DFT results

| formula | space group | case | method | third-order force as a percentage of the second-order force for classical thermal displacements | 4ph percentage of the scattering rate of heat-carrying modes | percentage of κ<sub>lat</sub> carried by phonon coherences |
|---|---|---|---|---|---|---|
| orthorhombic BaS<sub>4</sub>Y<sub>2</sub> | Cmcm | at T = 600 K | r2SCAN+rVV10 | 26 | 17 | 13 |
| GaAl3N4 | P-43m | at 600 K | r2SCAN meta-GGA | 17 | 4 | 1 |